The (11-20) surface of ScHf2Zr4 (space group R-3m) (7.9 Å film) was studied in HSE06, where its electronic DOS in a window of about ±0.2 eV centered on the Fermi energy equals 0.599 states/eV per atom.

Within PET-OMat-S (machine-learned potential), Sc3Ir2NiSn3 (space group P-62m, No. 189) is found to have a G_VRH of 63.58 GPa, a Young's modulus (Voigt–Reuss–Hill average) of 161.9 GPa, an elastic stiffness c11 of 212.9 GPa, an elastic stiffness c12 of 85.04 GPa, an elastic stiffness c13 of 84.51 GPa and an elastic stiffness c33 of 150.3 GPa.

Cs4HgP2 (space group R-3m, No. 166) was studied in PBEsol, where its θD from the mean sound velocity equals 115.3 K.

Within BEEF-vdW, the (10-10) surface plane of Sc3RhNi2Sn3 (space group P-62m, No. 189) (12.6 Å thick) is found to have a calculated band gap of 0.0 eV.

Within SevenNet-l3i5 (machine-learned potential), K2Cd2SSe2 (space group C2/m, No. 12) is found to have a bulk modulus B of 18 GPa.

A two-dimensional structure of vanadium(IV) selenide (space group P6_3/mmc, No. 194) (1-layer) was studied in PET-OMat-S (machine-learned potential) (remark: doubtful: it includes the strain energy of another functional's geometry), where its formation energy per atom equals -0.7 eV atom⁻¹.

The (010) surface plane of NaAuI3 (space group C2/m, No. 12) (8.1 Å thick) was studied in TPSS, where its EA equals 5.2 eV.

Within PBEsol+DMFT, Mn_Mg in geikielite (magnesium metatitanate) (space group R-3, No. 148) (1 out of 8) is found to have a largest screened d-shell local moment in the paramagnetic phase of 4.761 μ_B and a largest instantaneous d-shell moment m_inst of 4.787 μ_B.

Within r2SCAN, the (110) surface plane of RuRh3 (space group P4/mmm, No. 123) (7.5 Å thick) is found to have an electronic DOS in a window of about ±0.2 eV centered on the Fermi energy of 1.583 states/eV per atom.

Within PBEsol, the (100) surface plane of La5IrGa2 (space group Pbam, No. 55) (15.8 Å thick) is found to have a vacuum work function of 2.6 eV.

The (111) surface plane of L12 TiRh3 (13.2 Å thick) was studied in r2SCAN, where its mean nearest-neighbor separation equals 2.609 Å, its film thickness (nucleus to nucleus) equals 10.95 Å and its minimum nearest-neighbour distance equals 2.552 Å.

The (100) surface plane of InGaAl2P4 (space group I-42m, No. 121) (5.6 Å thick) was studied in r²SCAN+rVV10, where its IP equals 5.6 eV.

Within r²SCAN+rVV10, neutral Se_i in Cr3GaTiSe8 (space group R3m, No. 160) (cell size N_atoms = 26) is found to have a total magnetization of the cell of 17.99 μ_B and a maximum atom-resolved spin moment of 3.012 μ_B.

The (010) surface plane of Ta5Sn (space group Cmmm, No. 65) (6.8 Å thick) was studied in PBEsol, where its surface formation energy equals 3.3 J/m2.

Neutral V_Sn (site 1 of 2) in TiSn2Pt2Se10 (space group P3m1, No. 156) (relative to the pure elements, supercell of 45 atoms) was studied in PBEsol (remark: doubtful: it includes the strain energy of another functional's geometry), where its E_f equals 2.5 eV.

Within BEEF-vdW, Pd_Ti in B11 TiAu (space group P4/nmm, No. 129) (1 out of 16) is found to have an electronic DOS in a window of about ±0.4 eV centered on the Fermi energy of 0.746 states/eV per atom.